{"formula": "α-quartz SiO₂(0001) surface at a geminal hydroxyl coverage of 9.7 nm⁻²", "case": "surface O atom (bonded to H and Si, and to In of the adsorbate; donating an H bond to O; 0.2 Å below the adsorbate-free surface's top heavy atom) beside intact adsorbed InMe3, adsorbed at a surface density of 0.70 × 10¹⁴ per cm²", "xc": "PBEsol ΔSCF on r2SCAN+rVV10 geometries", "remark": "its lab check passed, but had no case like this", "O 1s binding energy (referenced to the vacuum level of the adsorbate-free surface, calibrated to one measured line) [eV]": 538.16, "oxygen 1s core-electron binding energy shift (ΔCEBE) from the same level in the substrate [eV]": 0.18}